Simulation summary

BiY3O4Br4 [No. 99] by DFT (r2SCAN) -> Debye velocity v_D 1.90 km/s, maximum speed of sound in any direction 4.94 km/s, speed of the slowest acoustic mode in its slowest direction 1.42 km/s, Z_ac (polycrystalline) 18.5 MRayl, Cahill minimum thermal conductivity κ_min at 300 K 0.51 W/m-K
CuBaLi3Se3 [No. 51] by r²SCAN+rVV10 -> Debye velocity v_D 2.67 km/s, maximum speed of sound in any direction 4.63 km/s, speed of the slowest acoustic mode in its slowest direction 2.20 km/s, Z_ac (polycrystalline) 19.9 MRayl, Cahill minimum thermal conductivity κ_min at 300 K 0.64 W/m-K
V2RbHTe2 [No. 123] by DFT (r2SCAN) -> Debye velocity v_D 2.45 km/s, maximum speed of sound in any direction 4.28 km/s, speed of the slowest acoustic mode in its slowest direction 2.08 km/s, Z_ac (polycrystalline) 18.9 MRayl, Cahill minimum thermal conductivity κ_min at 300 K 0.53 W/m-K
half-Heusler PtTiGe [No. 216] by DFT (r2SCAN) -> Debye velocity v_D 2.89 km/s, maximum speed of sound in any direction 5.36 km/s, speed of the slowest acoustic mode in its slowest direction 2.12 km/s, Z_ac (polycrystalline) 50.6 MRayl, Cahill minimum thermal conductivity κ_min at 300 K 0.77 W/m-K
MgZrF6 [Fm-3m] by DFT (r2SCAN) -> Debye velocity v_D 3.81 km/s, maximum speed of sound in any direction 8.21 km/s, speed of the slowest acoustic mode in its slowest direction 2.64 km/s, Z_ac (polycrystalline) 20.1 MRayl, Cahill minimum thermal conductivity κ_min at 300 K 1.04 W/m-K
AlPO4 [No. 82] by DFT (r2SCAN) -> Debye velocity v_D 3.55 km/s, maximum speed of sound in any direction 5.62 km/s, speed of the slowest acoustic mode in its slowest direction 2.89 km/s, Z_ac (polycrystalline) 10.8 MRayl, Cahill minimum thermal conductivity κ_min at 300 K 0.93 W/m-K
Zr2RbHTe2 [No. 123] by DFT (r2SCAN) (remark: metallic, and in good metals electrons carry most of the heat) -> Debye velocity v_D 2.28 km/s, maximum speed of sound in any direction 4.43 km/s, speed of the slowest acoustic mode in its slowest direction 1.79 km/s, Z_ac (polycrystalline) 19.5 MRayl, Cahill minimum thermal conductivity κ_min at 300 K 0.47 W/m-K
BaZn2(PO4)2 [P321] by DFT (r2SCAN) -> Debye velocity v_D 2.54 km/s, maximum speed of sound in any direction 5.43 km/s, speed of the slowest acoustic mode in its slowest direction 2.03 km/s, Z_ac (polycrystalline) 20.0 MRayl, Cahill minimum thermal conductivity κ_min at 300 K 0.79 W/m-K
Zr3Pd2CuGa3 [P-62m] by DFT (r2SCAN) (remark: metallic, and in good metals electrons carry most of the heat) -> Debye velocity v_D 2.73 km/s, maximum speed of sound in any direction 5.50 km/s, speed of the slowest acoustic mode in its slowest direction 1.62 km/s, Z_ac (polycrystalline) 40.9 MRayl, Cahill minimum thermal conductivity κ_min at 300 K 0.74 W/m-K
BeCN2 [Cmc21] by DFT (r2SCAN) -> Debye velocity v_D 5.53 km/s, maximum speed of sound in any direction 16.68 km/s, speed of the slowest acoustic mode in its slowest direction 1.92 km/s, Z_ac (polycrystalline) 30.0 MRayl, Cahill minimum thermal conductivity κ_min at 300 K 1.85 W/m-K
PuCm2O5 [R-3m] by DFT-PBEsol -> Debye velocity v_D 2.43 km/s, maximum speed of sound in any direction 4.90 km/s, speed of the slowest acoustic mode in its slowest direction 1.75 km/s, Z_ac (polycrystalline) 54.0 MRayl, Cahill minimum thermal conductivity κ_min at 300 K 0.78 W/m-K
AuZnF5 [No. 2] by DFT (r2SCAN) -> Debye velocity v_D 1.86 km/s, maximum speed of sound in any direction 4.85 km/s, speed of the slowest acoustic mode in its slowest direction 1.03 km/s, Z_ac (polycrystalline) 20.0 MRayl, Cahill minimum thermal conductivity κ_min at 300 K 0.63 W/m-K
Li3Mg2Zr2B2 [P-6m2] by DFT-PBE (remark: metallic, and in good metals electrons carry most of the heat) -> Debye velocity v_D 3.17 km/s, maximum speed of sound in any direction 7.37 km/s, speed of the slowest acoustic mode in its slowest direction 1.93 km/s, Z_ac (polycrystalline) 14.9 MRayl, Cahill minimum thermal conductivity κ_min at 300 K 0.85 W/m-K
fluorite NpO2 by DFT (r2SCAN) -> Debye velocity v_D 2.72 km/s, maximum speed of sound in any direction 5.95 km/s, speed of the slowest acoustic mode in its slowest direction 1.95 km/s, Z_ac (polycrystalline) 58.4 MRayl, Cahill minimum thermal conductivity κ_min at 300 K 0.90 W/m-K
AlLiO2 [No. 186] by DFT (r2SCAN) -> Debye velocity v_D 3.99 km/s, maximum speed of sound in any direction 11.07 km/s, speed of the slowest acoustic mode in its slowest direction 1.88 km/s, Z_ac (polycrystalline) 28.2 MRayl, Cahill minimum thermal conductivity κ_min at 300 K 1.63 W/m-K
Pd2NaO4 [No. 6] by DFT-PBEsol -> Debye velocity v_D 2.48 km/s, maximum speed of sound in any direction 6.61 km/s, speed of the slowest acoustic mode in its slowest direction 1.62 km/s, Z_ac (polycrystalline) 24.2 MRayl, Cahill minimum thermal conductivity κ_min at 300 K 0.86 W/m-K
BaV3S6I2 [P321] by DFT (r2SCAN) -> Debye velocity v_D 0.95 km/s, maximum speed of sound in any direction 5.15 km/s, speed of the slowest acoustic mode in its slowest direction 0.46 km/s, Z_ac (polycrystalline) 10.2 MRayl, Cahill minimum thermal conductivity κ_min at 300 K 0.36 W/m-K
Zn2Rh4CsP2 [No. 123] by DFT (r2SCAN) (remark: metallic, and in good metals electrons carry most of the heat) -> Debye velocity v_D 2.65 km/s, maximum speed of sound in any direction 5.08 km/s, speed of the slowest acoustic mode in its slowest direction 2.02 km/s, Z_ac (polycrystalline) 31.0 MRayl, Cahill minimum thermal conductivity κ_min at 300 K 0.68 W/m-K
GaKTe2 [No. 140] by r²SCAN+rVV10 -> Debye velocity v_D 1.97 km/s, maximum speed of sound in any direction 3.76 km/s, speed of the slowest acoustic mode in its slowest direction 1.56 km/s, Z_ac (polycrystalline) 14.6 MRayl, Cahill minimum thermal conductivity κ_min at 300 K 0.36 W/m-K
BaBiCuS3 [P4/nmm] by DFT (r2SCAN) -> Debye velocity v_D 2.10 km/s, maximum speed of sound in any direction 4.38 km/s, speed of the slowest acoustic mode in its slowest direction 1.35 km/s, Z_ac (polycrystalline) 22.0 MRayl, Cahill minimum thermal conductivity κ_min at 300 K 0.49 W/m-K
Ruddlesden-Popper Fe2Sr3O6 [No. 139] by r²SCAN+U -> Debye velocity v_D 3.78 km/s, maximum speed of sound in any direction 7.07 km/s, speed of the slowest acoustic mode in its slowest direction 2.42 km/s, Z_ac (polycrystalline) 32.2 MRayl, Cahill minimum thermal conductivity κ_min at 300 K 1.08 W/m-K
ZnBe5Zr3 [No. 189] by DFT-PBEsol (remark: metallic, and in good metals electrons carry most of the heat) -> Debye velocity v_D 4.65 km/s, maximum speed of sound in any direction 7.18 km/s, speed of the slowest acoustic mode in its slowest direction 3.64 km/s, Z_ac (polycrystalline) 35.4 MRayl, Cahill minimum thermal conductivity κ_min at 300 K 1.21 W/m-K
Bi2AgRbSe4 [No. 166] by r²SCAN+rVV10 -> Debye velocity v_D 1.73 km/s, maximum speed of sound in any direction 3.33 km/s, speed of the slowest acoustic mode in its slowest direction 1.38 km/s, Z_ac (polycrystalline) 22.1 MRayl, Cahill minimum thermal conductivity κ_min at 300 K 0.37 W/m-K
HfNiS2 [No. 156] by DFT-PBEsol -> Debye velocity v_D 3.06 km/s, maximum speed of sound in any direction 5.59 km/s, speed of the slowest acoustic mode in its slowest direction 2.22 km/s, Z_ac (polycrystalline) 40.3 MRayl, Cahill minimum thermal conductivity κ_min at 300 K 0.84 W/m-K